Simulation summary

Within B2GP-PLYP-D3(BJ)//ωB97X-D3(BJ), the MoS₂ + O⁺ + 2e⁻ channel in the electron ionization of gas-phase MoOS₂ (remark: not checked against measurements; spin-contaminated) is found to have a thermochemical threshold energy at 0 K of 19.91 eV. Within LAK on r²SCAN geometries, an In atom (with a share of the trapped electrons; neighbours O at 2.12, 2.16, 2.21 and 2.24 Å; nearest metal Ga at 2.77 Å; 2.04 Å from the defect) at an O vacancy (charge 0; the missing O was bonded to 2 In, 1 Ga and 1 Zn; nearest metals Ga at 1.3 Å, In at 2.0 Å, In at 2.4 Å, Zn at 2.5 Å and In at 3.5 Å) in a-In–Ga–Zn–O with cation ratio In:Ga:Zn = 4:1:1 (remark: such values missed their lab check, which had only other elements; a learned potential made the glass) is found to have a quadrupole coupling C_Q of ¹¹⁵In of 329 MHz and a field-gradient asymmetry η of 0.59. A chlorine dopant on an oxygen site in O3 W1 (space group P2₁/c) (4e Wyckoff site, 2 W neighbours, mean distance 1.97 Å) was studied in DD-RSH-CAM (remark: a further charge may be stable; this method missed its lab check), where its highest stable charge equals 1 e and its lowest stable charge equals 0.00 e. Ti substituting for Si at the coincidence interface of C54 TiSi2(001) with Ta-terminated WC-type TaN(0001) (one antisite atom per 1.38 nm², matched at 7:19 surface cells, rotated by 4.2°, TaN strained by -1.2% and -1.8%, with a the shortest axis and c the longest) was studied in DFT-r2SCAN (remark: not checked against measurements; an idealized interface, with no sites tried inside the TaN; the host has moments that may be an artifact; the antisite atom relaxes over 1 Å off that site), where its segregation energy from a substitutional site in bulk TiSi2 (negative if bound) (most stable site) equals -1.00 eV. Within r²SCAN ΔSCF on r²SCAN+rVV10 geometries, a Br atom (bonded to 3 Ru of the surface) of reacted HBr (split into Br (on Ru) and H (on Ru)) on Ru(0001)-p(2×2)-O (θ = 1/4, hcp sites) (areal coverage of 0.99 per square nanometer) (remark: other products may be lower) is found to have a core-level Br 3d5/2 binding energy (from the Fermi level, calibrated to one measured line) of 69.10 eV. Within DFT-PBEsol, a freestanding NW (wire axis ∥ [110], D = 0.85 nm) of Al1 Co1 (space group Pm-3m) (Al₁₀Co₁₀ per period, 20 atoms in total) is found to have a density of states at the Fermi level of 1.01 states/(eV atom). An O atom (bonded to 1 Si at 1.63 Å, 1 Ga at 1.95 Å and 1 Zn at 1.98 Å; 0.2 Å into the amorphous InGaZnO4 from the interface) in a stack of a-SiO₂/a-InGaZnO₄ stack was studied in PBEsol ΔSCF on HSE06 geometries (remark: atoms' shifts narrowly missed their lab check; one small model of the interface), where its core-level O 1s binding-energy shift (relative to the mean line inside the amorphous InGaZnO4) equals 0.48 eV, its initial-state part of the O 1s shift (relative to the mean line inside the amorphous InGaZnO4) equals -0.38 eV and its final-state (screening) part of the O 1s shift (relative to the mean line inside the amorphous InGaZnO4) equals 0.86 eV. Within transition-state theory on RPBE//r²SCAN+rVV10, the reaction C2H2(g) → C2H2* (addition to dangling bonds; one C atom bonds to each site) at two neighbouring atoms of a step's edge (bare C and bare C) on otherwise H-covered 4H-SiC(0001) with bilayer steps (2.62 nm² cell) (remark: r2SCAN+rVV10 missed its lab check on barriers; a spin crossing wasn't calculated) is found to have a log10 of the rate of crossing the barrier in s⁻¹ (from the gas at 1 Torr, per free site, 1100 °C) of 1.0, a log10 of the rate of crossing the barrier in s⁻¹ (from the gas at 1 Torr, per free site, 1350 °C) of 1.5 and a log10 of the rate of crossing the barrier in s⁻¹ (from the gas at 1 Torr, per free site, 1600 °C) of 1.8. Within rev-vdW-DF2 on r²SCAN+rVV10 geometries, one W atom on free-standing monolayer 1T-SnS2 with one S vacancy in the upper face (remark: not checked against measurements; may not be converged; a trap on the path costs more to leave; from below, a trap on the path costs more to leave) is found to have a barrier to pass through the sheet from where it lands (from above) of 0.41 eV and a barrier to pass through the sheet from where it lands (from below) of 0.13 eV. Within ωB97X-D3(BJ), gaseous BaMe2⁺ (doublet, cation of: dimethylbarium) is found to have a Hirshfeld charge on the Ba atom of 1.18 e, a least positive Hirshfeld charge on one methyl ligand of -0.35 e, a most positive Hirshfeld charge on one methyl ligand of 0.17 e, a Hirshfeld spin population on the Ba atom of 0.10, a lowest Hirshfeld spin population on one methyl ligand of 0.00 and a highest Hirshfeld spin population on one methyl ligand of 0.90. H_i in a-In-Ga-O (In:Ga = 1:5) (E_F at CBM, ½H₂ as reference state, 180-atom structure no. 5) was studied in DFT-HSE06 (remark: a learned potential made the glass; not checked against measurements), where its formation energy at the most stable site (charge +1) equals -0.53 eV and its formation energy at the most stable site (charge -1, counting only the hydride at -1) equals 0.37 eV. The etch step (*N)2HfF2 + H2O(g) → (*N)HfF2(OH) + *NH (H2O breaking the Hf-N back bond; once the site has reacted with 1 HF; Hf in place of the reacting Si atom; the site also has a dative bond to *NH; the site also has a dative bond to *NH2) on β-Si3N4(0001) with 6.0 NH2 and 6.0 NH per nm² (1.50 nm² cell) was studied in r²SCAN+rVV10, where its length of the new Hf-O bond in the product equals 1.93 Å and its length of the new N-H bond in the product equals 1.02 Å.